Computed values

Formula; Symmetry; System; Theory; Remark; Result; measured
Al8As3PBi4; R3m; -; PET-MAD-S 1.6 (machine-learned potential); -; "elastic modulus C44 27.92 GPa; highest Γ-point phonon frequency of the simulation cell 383.4 cm^-1; ΔE_mix vs. R3m Al2AsBi and R3m Al2PBi 1.191 meV/atom"; -
AlN; F-43m; (110) surface, 7.8 Å film; HSE06@PBE; -; calculated electronic band gap 3.53 eV; bulk AlN (zinc blende, F-43m): band gap 5.34 eV (indirect)
NiAs-type SnCu; P63/mmc; (10-10) surface, 10.6 Å film; DFT (PBE); -; calculated electronic band gap 0.00 eV; -
CdPbSSe (11-20) surface; R3m, rhombohedral; slab thickness = 4.1 Å; HSE03; -; conduction band minimum below the vacuum level 3.04 eV; -
3C-SiC; F-43m; neutral C vacancy, 54-atom cell, Si-rich; DFT (PBE); doubtful: it includes the strain energy of another functional's geometry; formation energy E_f 3.88 eV; -
NbHfCN; R3m, rhombohedral; neutral Hf-on-Nb antisite defect (HfNb), 28-atom supercell, referenced to the pure elements; MACE-MPA-0 (machine-learned potential); -; formation energy E_f -1.28 eV; -
alpha-yttrium trialuminide (0001) surface; -; slab thickness = 4.6 Å; DFT (PBEsol); -; workfunction 3.67 eV; -
diiron silicide (10-10) surface; P-3m1, trigonal; slab thickness = 13.6 Å; DFT (PBE); -; workfunction 4.61 eV; -